Simulation summary

a free-standing (110) film of 8 cation layers cut from monoclinic (P21/c) Hf0.5Zr0.5O2, Hf and Zr in alternate planes, with 1 HCl taken up on each face per 38 Å² cell by r2SCAN+rVV10 (remark: not checked against measurements; sensitive to the arrangement of H) -> effective coordination number in cation layer 7 (counted from the face with the higher vacuum level) 6.8, effective coordination number in cation layer 8 (counted from the face with the higher vacuum level) 5.9